First-principles data

Q: What does HSE06 at r²SCAN's lattice give for a C substitutional on O adjacent to a vacant O site in HfO₂ in Pca2₁, No. 29 (charge -2, at a 4-fold site of O, C1 symmetry, local vibrational mode: the only one) (remark: its lab check passed, but had no case like this; may lie within the host's longitudinal optical band)?
A: The harmonic wavenumber is 836 1/cm.